Computed values

Task: estimate the DFT-r2SCAN result for Co4Cu2NiRh (space group P4/mmm) (remark: without LO-TO splitting).
Answer: top zone-centre optical mode 285 cm^-1

Q: What does MACE-MPA-0 (machine-learned potential) give for AlGa3Te6 (space group R-3) (remark: without LO-TO splitting)?
A: The top zone-centre optical mode is 220 cm^-1.